DFT results

BaSnS3 (space group Pnma) by DFT-HSE06 → theoretical least direct gap 1.94 eV
cubic CeP2O7 by DFT-HSE06 → theoretical least direct gap 3.43 eV
Li2PbZnO4 (space group #82) by DFT-HSE06 → theoretical least direct gap 2.42 eV
CsKMg2F6 (space group #123) by DFT-HSE06 → theoretical least direct gap 9.45 eV